Calculated properties

When an Al self-interstitial in alpha-Al2O3 (R-3c) (lowest-energy configuration for each charge state) is calculated with r²SCAN (remark: not checked against measurements), the lowest principal value of the elastic dipole (positive if it expands the crystal) (charge +3, Fermi level at the valence band top) is 5.6 eV, the middle principal value of the elastic dipole (positive if it expands the crystal) (charge +3, Fermi level at the valence band top) is 5.6 eV and the highest principal value of the elastic dipole (positive if it expands the crystal) (charge +3, Fermi level at the valence band top) is 50.1 eV.
We ran DD-r2SCAN on Hg replacing Hf in baddeleyite-type HfO2 (lowest-energy configuration for each charge state) (remark: the supercell may bias an open shell's anisotropy; not checked against measurements) and found that its lowest principal value of the elastic dipole (positive if it expands the crystal) (charge -1, Fermi level at the valence band top) is 6.6 eV, its middle principal value of the elastic dipole (positive if it expands the crystal) (charge -1, Fermi level at the valence band top) is 12.2 eV and its highest principal value of the elastic dipole (positive if it expands the crystal) (charge -1, Fermi level at the valence band top) is 15.2 eV.
We ran HSE06 on an interstitial Pd atom in 4H-SiC (P63mc) (at the global minimum of its migration energy profile) (remark: a rival form or path lies close; not checked against measurements) and found that its lowest principal value of the elastic dipole (positive if it expands the crystal) (charge 0) is 18.1 eV, its middle principal value of the elastic dipole (positive if it expands the crystal) (charge 0) is 27.8 eV and its highest principal value of the elastic dipole (positive if it expands the crystal) (charge 0) is 39.4 eV.
When Pd on Si's site in β-Si3N4 (P63/m) (in its lowest form at each charge) is calculated with DD-r2SCAN (remark: the spin is unsure; the supercell may bias an open shell's anisotropy; not checked against measurements), the lowest principal value of the elastic dipole (positive if it expands the crystal) (charge -1, Fermi level at the valence band top) is 14.6 eV, the middle principal value of the elastic dipole (positive if it expands the crystal) (charge -1, Fermi level at the valence band top) is 22.1 eV and the highest principal value of the elastic dipole (positive if it expands the crystal) (charge -1, Fermi level at the valence band top) is 22.4 eV.
We ran GGA-PBEsol on an interstitial Zn atom in beta-Ga2O3 (C2/m) (at the global minimum of its migration energy profile) (remark: a rival form or path lies close; not checked against measurements) and found that its lowest principal value of the elastic dipole (positive if it expands the crystal) (charge +2, Fermi level at the valence band top) is 9.1 eV, its middle principal value of the elastic dipole (positive if it expands the crystal) (charge +2, Fermi level at the valence band top) is 16.4 eV and its highest principal value of the elastic dipole (positive if it expands the crystal) (charge +2, Fermi level at the valence band top) is 20.8 eV.
We ran r²SCAN on an interstitial Cl atom in Si (at the global minimum of its migration energy profile) (remark: this method missed its lab check) and found that its lowest principal value of the elastic dipole (positive if it expands the crystal) (charge +1, Fermi level at the valence band top) is 5.0 eV, its middle principal value of the elastic dipole (positive if it expands the crystal) (charge +1, Fermi level at the valence band top) is 6.4 eV and its highest principal value of the elastic dipole (positive if it expands the crystal) (charge +1, Fermi level at the valence band top) is 26.9 eV.
We ran r²SCAN on Sb replacing N in GaN (lowest-energy configuration for each charge state) (remark: not checked against measurements) and found that its lowest principal value of the elastic dipole (positive if it expands the crystal) (charge +1, Fermi level at the valence band top) is 25.3 eV, its middle principal value of the elastic dipole (positive if it expands the crystal) (charge +1, Fermi level at the valence band top) is 30.8 eV and its highest principal value of the elastic dipole (positive if it expands the crystal) (charge +1, Fermi level at the valence band top) is 32.0 eV.
When the H-Cl pair (H_i–Cl_O) in monoclinic ZrO2 (lowest-energy configuration for each charge state) is calculated with HSE06 (remark: not checked against measurements), the lowest principal value of the elastic dipole (positive if it expands the crystal) (charge +2, Fermi level at the valence band top) is 2.5 eV, the middle principal value of the elastic dipole (positive if it expands the crystal) (charge +2, Fermi level at the valence band top) is 8.0 eV and the highest principal value of the elastic dipole (positive if it expands the crystal) (charge +2, Fermi level at the valence band top) is 22.4 eV.
When Sn on In's site in CuAu-I ordered InGaAs2 (P-4m2) (an ordered alloy, in its lowest form at each charge) is calculated with HSE06 (remark: not checked against measurements), the lowest principal value of the elastic dipole (positive if it expands the crystal) (charge +1, Fermi level at the valence band top) is -1.3 eV, the middle principal value of the elastic dipole (positive if it expands the crystal) (charge +1, Fermi level at the valence band top) is 2.0 eV and the highest principal value of the elastic dipole (positive if it expands the crystal) (charge +1, Fermi level at the valence band top) is 2.0 eV.
We ran HSE06 on an oxygen–hafnium divacancy (Va_O–Va_Hf) in ordered Hf0.5Zr0.5O2 (Pc) (alloy with ordered site occupancies, energetically preferred defect structure taken separately for each charge) (remark: the supercell may bias an open shell's anisotropy; not checked against measurements) and found that its lowest principal value of the elastic dipole (positive if it expands the crystal) (charge -3, Fermi level at the valence band top) is 1.8 eV, its middle principal value of the elastic dipole (positive if it expands the crystal) (charge -3, Fermi level at the valence band top) is 13.4 eV and its highest principal value of the elastic dipole (positive if it expands the crystal) (charge -3, Fermi level at the valence band top) is 15.2 eV.
We ran HSE06 on B replacing Ge in α-quartz GeO2 (P3121) (lowest-energy configuration for each charge state) (remark: not checked against measurements) and found that its lowest principal value of the elastic dipole (positive if it expands the crystal) (charge -1, Fermi level at the valence band top) is -7.4 eV, its middle principal value of the elastic dipole (positive if it expands the crystal) (charge -1, Fermi level at the valence band top) is -5.7 eV and its highest principal value of the elastic dipole (positive if it expands the crystal) (charge -1, Fermi level at the valence band top) is -2.5 eV.
When the O-O pair (O_i–O_i) in Ge (lowest-energy configuration for each charge state) is calculated with HSE06, the lowest principal value of the elastic dipole (positive if it expands the crystal) (charge 0) is 5.3 eV, the middle principal value of the elastic dipole (positive if it expands the crystal) (charge 0) is 9.9 eV and the highest principal value of the elastic dipole (positive if it expands the crystal) (charge 0) is 14.9 eV.
When an interstitial K atom in c-In2O3 (at the global minimum of its migration energy profile) is calculated with r²SCAN (remark: a rival form or path lies close; not checked against measurements), the lowest principal value of the elastic dipole (positive if it expands the crystal) (charge +1, Fermi level at the valence band top) is 11.6 eV, the middle principal value of the elastic dipole (positive if it expands the crystal) (charge +1, Fermi level at the valence band top) is 26.0 eV and the highest principal value of the elastic dipole (positive if it expands the crystal) (charge +1, Fermi level at the valence band top) is 26.0 eV.
We ran HSE06 on an interstitial H atom in bromellite (BeO) (at the global minimum of its migration energy profile) (remark: a rival form or path lies close; not checked against measurements) and found that its lowest principal value of the elastic dipole (positive if it expands the crystal) (charge +1, Fermi level at the valence band top) is 3.3 eV, its middle principal value of the elastic dipole (positive if it expands the crystal) (charge +1, Fermi level at the valence band top) is 3.3 eV and its highest principal value of the elastic dipole (positive if it expands the crystal) (charge +1, Fermi level at the valence band top) is 12.9 eV.
We ran DD-r2SCAN on Ta replacing Al in AlN (lowest-energy configuration for each charge state) (remark: not checked against measurements) and found that its lowest principal value of the elastic dipole (positive if it expands the crystal) (charge 0) is 4.1 eV, its middle principal value of the elastic dipole (positive if it expands the crystal) (charge 0) is 13.7 eV and its highest principal value of the elastic dipole (positive if it expands the crystal) (charge 0) is 13.7 eV.
When B replacing Si in alpha-quartz SiO2 (lowest-energy configuration for each charge state) is calculated with r²SCAN (remark: not checked against measurements), the lowest principal value of the elastic dipole (positive if it expands the crystal) (charge -1, Fermi level at the valence band top) is -4.5 eV, the middle principal value of the elastic dipole (positive if it expands the crystal) (charge -1, Fermi level at the valence band top) is -4.3 eV and the highest principal value of the elastic dipole (positive if it expands the crystal) (charge -1, Fermi level at the valence band top) is -1.3 eV.
When the H-vacancy pair (H_i–Va_Zn) in InGaZnO4 (P2/m) (no cation disorder, lowest-energy defect geometry at each charge) is calculated with HSE06 (remark: not checked against measurements), the lowest principal value of the elastic dipole (positive if it expands the crystal) (charge -1, Fermi level at the valence band top) is -7.2 eV, the middle principal value of the elastic dipole (positive if it expands the crystal) (charge -1, Fermi level at the valence band top) is 0.8 eV and the highest principal value of the elastic dipole (positive if it expands the crystal) (charge -1, Fermi level at the valence band top) is 1.8 eV.
When Mn replacing Sn in rutile SnO2 (lowest-energy configuration for each charge state) is calculated with HSE06 (remark: the supercell may bias an open shell's anisotropy; not checked against measurements), the lowest principal value of the elastic dipole (positive if it expands the crystal) (charge 0) is -14.5 eV, the middle principal value of the elastic dipole (positive if it expands the crystal) (charge 0) is -11.6 eV and the highest principal value of the elastic dipole (positive if it expands the crystal) (charge 0) is -9.8 eV.
When a vacant O site in Si2N2O (Cmc21) (lowest-energy configuration for each charge state) is calculated with HSE06 (remark: the supercell may bias an open shell's anisotropy; not checked against measurements), the lowest principal value of the elastic dipole (positive if it expands the crystal) (charge -1, Fermi level at the valence band top) is -14.6 eV, the middle principal value of the elastic dipole (positive if it expands the crystal) (charge -1, Fermi level at the valence band top) is -3.2 eV and the highest principal value of the elastic dipole (positive if it expands the crystal) (charge -1, Fermi level at the valence band top) is -0.2 eV.
When the As-Al pair (As_C–Al_C) in diamond (C) (lowest-energy configuration for each charge state) is calculated with DD-r2SCAN, the lowest principal value of the elastic dipole (positive if it expands the crystal) (charge +2, Fermi level at the valence band top) is 20.4 eV, the middle principal value of the elastic dipole (positive if it expands the crystal) (charge +2, Fermi level at the valence band top) is 66.0 eV and the highest principal value of the elastic dipole (positive if it expands the crystal) (charge +2, Fermi level at the valence band top) is 66.0 eV.
We ran HSE06 on Ge on Y's site in cubic Y2O3 (Ia-3) (in its lowest form at each charge) (remark: not checked against measurements) and found that its lowest principal value of the elastic dipole (positive if it expands the crystal) (charge +1, Fermi level at the valence band top) is -10.9 eV, its middle principal value of the elastic dipole (positive if it expands the crystal) (charge +1, Fermi level at the valence band top) is -10.8 eV and its highest principal value of the elastic dipole (positive if it expands the crystal) (charge +1, Fermi level at the valence band top) is -5.7 eV.